| formula | symmetry | system | theory | remark | E_surf [J m⁻²] |
|---|---|---|---|---|---|
| Cd2Zn3S4Te | R3m | (11-20) surface, 4.1 Å film | revPBE+D3 | doubtful: it includes the strain energy of another functional's geometry | 0.46 |
| Sc2Ni2Sn | P4/mbm | (100) surface, 3.6 Å film | PW91 | doubtful: it includes the strain energy of another functional's geometry | 1.60 |
| MnCo | P-6m2 | (11-20) surface, 6.1 Å film | PET-OMat-S (machine-learned potential) | - | 2.76 |
| In3PAsSb | P3m1, trigonal | (11-20)-oriented surface, d_slab = 8.7 Å | SevenNet-0 (machine-learned potential) | - | 0.35 |
| In2NP | P3m1, trigonal | (11-20)-oriented surface, d_slab = 7.6 Å | DFT-LDA | doubtful: it includes the strain energy of another functional's geometry | 0.58 |
| SnGeSe2 | R3m, rhombohedral | (11-20)-oriented surface, d_slab = 6.2 Å | optB88-vdW | doubtful: it includes the strain energy of another functional's geometry | 0.51 |
| tetragonal rutile VO2 | - | (100)-oriented surface, d_slab = 9.2 Å | DFT-LDA | doubtful: it includes the strain energy of another functional's geometry | 1.06 |
| CuPt-ordered Ga2AsSb | R3m, rhombohedral | (11-20)-oriented surface, d_slab = 6.4 Å | DFT (r2SCAN) | doubtful: it includes the strain energy of another functional's geometry | 0.61 |